Simulation summary

When the decomposition SiF2N(CH3)2* → SiFN(CH3)2* + F* over Si-terminated IrSi(011), indexed with b < a < c is calculated with RPBE//rev-vdW-DF2 (remark: not checked against measurements), the ΔE of reaction with adsorbates at infinite separation is -0.28 eV.
When the band of the Hf-O stretch of OH bonded to Hf (mixed with the torsion of OH bonded to Hf; 2 modes per cell) at the reacting site before the step O-H* + HfI4 → O-HfI3* + HI on hydroxylated m-HfO2(-111) (2.3 terminal OH and 2.3 μ-OH per nm²) (supercell cross-section 1.3 nm²) is calculated with PBEsol, the average length of the stretching bonds is 2.049 Å.
We ran r²SCAN ΔSCF on r²SCAN+rVV10 geometries on a W atom (bonded to O and 4 Cl, and to 2 Ru of the surface) of intact adsorbed WOCl4 on clean RuAl(110) surface (adsorbed at an areal density of 1.00/nm²) (remark: not checked against measurements; at best metastable, as a reacted form is lower; less sure for a transition metal in a compound) and found that its W 4f7/2 binding energy plus the adsorbate-free surface's work function, minus the 4f7/2 binding energy of W bonded to O and 4 Cl in gas-phase WOCl4 is -5.22 eV, its initial-state part of the W 4f7/2 shift (relative to W bonded to O and 4 Cl in gaseous WOCl4, after adding the adsorbate-free surface's work function) is -1.83 eV and its final-state (screening) part of the W 4f7/2 shift (relative to W bonded to O and 4 Cl in gaseous WOCl4, after adding the adsorbate-free surface's work function) is -3.39 eV.
We ran binary-encounter-Bethe (BEB) theory on Hartree-Fock orbitals with an ωB97M-V threshold on gaseous Ir(allyl)(CO)3 (name: (allyl)tricarbonyliridium) (remark: not checked against measurements; Hartree-Fock's electronic state may differ from DFT's) and found that its total electron-impact ionization cross section at the peak is 19.9 Å² and its electron energy at which the ionization cross section peaks is 84 eV.
When Sn(NMe2)4 adsorbed on bare Si0.5Ge0.5(100), with buckled dimers (p(2×2)) (coverage 0.82 per nm², reacted: split into SnC6H18N3 (on Ge and Si) and C2H6N (on Si), 1 Sn-N bond opened) is calculated with RPBE-D3//r²SCAN+rVV10 (remark: the same calculation in r2SCAN+rVV10 missed its lab check; one random arrangement of the alloy; other products may be lower), the reactive adsorption energy relative to the gas-phase molecule (negative = exothermic) is -4.28 eV.
We ran r²SCAN+rVV10 on an O atom (bonded to H and C, and to Zr of the surface; donating an H bond to O) of intact adsorbed EtOH on bare (-111) surface of monoclinic ZrO2 (adsorbed at an areal density of 0.75/nm²) and found that its internuclear distance of the oxygen-hydrogen bond is 1.04 Å, its internuclear distance of the oxygen-carbon bond is 1.43 Å, its d(O–Zr_surf) is 2.26 Å, its H-bond distance between its own H and the accepting O atom is 1.51 Å and its vertical distance above the highest heavy atom of the adsorbate-free surface is 0.7 Å.
We ran PBE0-D3(BJ)//ωB97X-D3(BJ) on the gas-phase dissociation Co(CO)2(NO)(CNMe) → Co(CO)2(NO) + CNMe (CNMe: methyl isocyanide) (remark: not checked against measurements) and found that its bond dissociation energy D_0 is 1.61 eV.
We ran transition-state theory on r²SCAN+rVV10 on the reaction MoCl5 → MoCl4* + Cl* at a full inhibitor layer of aniline (bound by aniline + OH* → C6H6N* + H2O; 2.7 per nm²) on amorphous MoO3 with an OH density of 4.1 nm⁻², as a model of native Mo oxide (A = 1.46 nm², P = 10 Pa) (remark: not checked against measurements; a structure isn't fully relaxed; from a constrained structure, not a true saddle; one patch of a glass that a learned potential made; the product can fall back, so it assumes a further step that takes 1 s; with estimated vibrations) and found that its log10 of the net rate per site in s⁻¹ at 250 °C, ignoring competing reactions is -4.9, its log10 of the net rate per site in s⁻¹ at 400 °C, ignoring competing reactions is -6.8 and its log10 of the net rate per site in s⁻¹ at 550 °C, ignoring competing reactions is -8.0.